DFT results

Compound	Space group	Method	Cell volume per atom [Å^3/atom]
orthorhombic Ni3Al	Pmmn, No. 59	PBEsol	10.9